First-principles data

Task: estimate the optB88-vdW//r²SCAN+rVV10 result for the reaction O-H* + Ru(EtCp)2 → O-Ru(EtCp)* + EtCpH (Ru(EtCp)2 = bis(ethylcyclopentadienyl)ruthenium) at a full inhibitor layer of 2,2,6,6-tetramethyl-3,5-heptanedione (enol) (bound by Hthd + OH* → C11H19O2* + H2O; 1.4 per nm²), less one molecule per cell, on amorphous SiO2 with 4.1 OH/nm² (surface cell area 1.45 nm²) (remark: not checked against measurements; one patch of a glass that a learned potential made; the slab has a lower form).
Answer: transition-state energy referenced to the reactants at infinite separation 0.18 eV, E_TS − E_IS, with the adsorbed state as initial state (IS) 1.55 eV, final-state energy with products adsorbed, relative to reactants at infinite separation -0.76 eV and ΔE_rxn (separated reactants → separated products) 1.40 eV

Task: estimate the rev-vdW-DF2//r²SCAN+rVV10 result for the reaction MoCl5 → MoCl4* + Cl* at a full inhibitor layer of pyrrole (bound by pyrrole + OH* → C4H4N* + H2O; 2.7 per nm²) on amorphous Al2O3 with 7.2 OH/nm² (surface cell area 1.11 nm²) (remark: not checked against measurements; one patch of a glass that a learned potential made; the slab has a lower form).
Answer: transition-state energy referenced to the reactants at infinite separation -0.25 eV, E_TS − E_IS, with the adsorbed state as initial state (IS) 0.99 eV, change in transition-state energy on inhibition, inhibited minus uninhibited, most favourable site on each surface 1.16 eV and final-state energy with products adsorbed, relative to reactants at infinite separation -0.59 eV